First-principles data

C1 N1 Zr2 (R-3m), (11-20) slab, thickness t = 8.2 Å | optB88-vdW (remark: doubtful: it includes the strain energy of another functional's geometry) | surface energy σ 3.20 J/m²
Mg2SSe (R3m), (11-20) surface, 6.2 Å film | PBEsol+D3(BJ) (remark: doubtful: it includes the strain energy of another functional's geometry) | surface energy σ 0.81 J/m²
B1 In1 P2 (R3m), (11-20) slab, thickness t = 9.1 Å | PBEsol | surface energy σ 0.18 J/m²
Pt1 Sn4 (Ccce), (001) slab, thickness t = 12.8 Å | PBE (remark: doubtful: it includes the strain energy of another functional's geometry) | surface energy σ 0.58 J/m²
Mo1 Nb1 (Cmmm), (100) slab, thickness t = 11.3 Å | PBE | surface energy σ 3.08 J/m²
As2 Ga3 P1 (Imm2), (010) slab, thickness t = 5.9 Å | r²SCAN | surface energy σ 0.78 J/m²
anti-CdI2-type tantalum hemicarbide, (10-10) slab, thickness t = 13.5 Å | PET-MAD-S 1.6 (machine-learned potential) | surface energy σ 3.80 J/m²
NiCuAl (P3m1), (11-20) surface, 6.6 Å film | PBE (remark: doubtful: it includes the strain energy of another functional's geometry) | surface energy σ 1.72 J/m²